O-vacancy defect in a sandwich of Pt(111), amorphous HfO₂ and Pt(111), in a-HfO₂, 3.7 Å from the outermost atomic plane of the electrode at interface 2, coordinated by 4 Hf, 9.9×10¹³ cm⁻²
functional: r2SCAN
remark: one site in one model; includes another atom's leaving its site
number of Bader electrons that the electrode gains from the defect: 0.75
shortest distance across the vacancy, Hf-Hf: 3.83 Å

amorphous InGaZnO₄ (a-InGaZnO₄), O atom (bonded to 1 In and 2 Ga; 3.02 Å from the defect) (the higher in coupling of 2 such) at interstitial H (charge +1; as a hydroxyl; nearest metals Ga at 2.5 Å, Ga at 2.6 Å, In at 2.6 Å, Ga at 2.9 Å and Zn at 3.1 Å)
functional: LAK on r2SCAN geometries
remark: such values missed their lab check; a learned potential made the glass
quadrupole coupling C_Q of ¹⁷O: 4.35 MHz

hydroxylated α-cristobalite SiO₂(101) (single silanols, 4.9 OH/nm²), band of the Si-O stretch of OH bonded to Si (mixed with the motion of the slab's own bonds; one mode per cell) at the reacting site after the step O-H* + SiMe3Cl → O-SiMe2Cl* + CH4, 1.6 nm² supercell
functional: PBEsol
remark: the product may have lower forms
mean length of the stretching bonds: 1.628 Å

thermal ALD of TiSi₂ on Si-terminated C54 TiSi₂(111) using TiI₄ followed by Si₃H₈, doses: 10 Pa for 2 s then 100 Pa for 10 s, with 5 s purges
functional: a mean-field microkinetic model on optB88-vdW//rev-vdW-DF2 (worse than guessing on published processes)
remark: this model missed its lab check; saturation is unsure, as dense layers rebuild the surface
lowest temperature of the ALD window (scanned from 50 to 400 °C): 375 °C
highest temperature of the ALD window (scanned from 50 to 400 °C): 400 °C

hydrogenated amorphous silicon carbonitride (a-SiCN:H, 21 at.% H, Si₄₆N₃₂C₂₆H₂₈ cell), reaction Si-N + NH3 → Si-NH2 + H-N of one molecule with one Si-N bond, one representative 1.73 Å bond forming Si–N–Si angles of 123° and 126°, with 1 H, 2 N and 1 C ligands on the attacked Si and 3 Si on the leaving N
functional: transition-state theory on r2SCAN+rVV10
remark: not checked against measurements; the glass is a bond-switching model; other bonds change too; this glass's gap and easiest reactions may be those of defects; may be several orders of magnitude too high; the attacked bond doesn't fully break; no tunnelling or back reaction
log10 of the rate per bond in s⁻¹ (in equilibrium with the gas at 1 bar, 25 °C): -42.6

CF₂ on a free-standing MoS₂ monolayer, undissociated, 0.72 molecules/nm²
functional: r2SCAN+rVV10
shortest nonbonded distance from adsorbate C to surface S: 3.00 Å
largest change in C-F bond length on adsorption: 0.002 Å

water-induced Ge–Si bond scission in aqueous Ge(OH)₃-SiH₃ (a molecular model of SiGe), associative reaction in pure water with 3 more waters included explicitly
functional: PBE0-D3(BJ)/SMD//B3LYP-D4
remark: this method missed its lab check; the change with temperature is unreliable; ωB97M-V's barriers for Ge and SiGe are far above those from measured etch rates
log10 of the Eyring rate per bond in s⁻¹ (80 °C, in pure water): -12.6
log10 of the Eyring rate per bond in s⁻¹ (160 °C, in pure water): -9.5

gas-phase abstraction reaction of InCl₃ with SiH₃ to give InCl₂ and SiH₃Cl
functional: PBE0-D3(BJ)//ωB97X-D3(BJ)
remark: the same calculation in ωB97M-V missed its lab check on activation energies
activation enthalpy at 298 K (from separated reactants, doublet path): -38.2 kJ/mol

otherwise uncovered (10-10) GaN at a lateral lattice strain of −3.0%, reaction CH3* + H* → CH4(g) (recombinative desorption) at two bonded surface atoms (Ga-CH3 and N-H), surface cell area 1.24 nm²
functional: rev-vdW-DF2//r2SCAN+rVV10
remark: r2SCAN+rVV10 missed its lab check on barriers
activation barrier: 2.41 eV
reverse barrier (from the adsorbed products): 1.04 eV

uncovered (110) face of molybdenum, Al atom (bonded to 3 C, and to 3 Mo of the surface) of intact adsorbed AlMe3, at a coverage of 0.89/nm²
functional: RPBE ΔSCF on r2SCAN+rVV10 geometries
remark: not checked against measurements; at best metastable, as a reacted form is lower
core-level Al 2p3/2 binding-energy shift (relative to Al bonded to 3 C in gaseous AlMe3, after adding the adsorbate-free surface's work function): -2.58 eV

a-Al₂O₃ (7.2 OH/nm²), intact adsorbed SiH2I2, at a coverage of 0.90/nm²
functional: r2SCAN on r2SCAN+rVV10 geometries
remark: one small patch, and a learned potential made the glass; the surface is metastable, as it has a lower form; partly dissociated, with a bond stretched by over 18%; a bond of the surface opens
shift of the vacuum level by the adsorbate (relative to the adsorbate-free surface): 0.54 eV

dissociative (e,2e) reaction of gas-phase AuH leading to H⁺ and atomic Au
functional: CCSD(T)//ωB97X-D3(BJ)
remark: not checked against measurements
thermochemical threshold energy at 0 K: 16.70 eV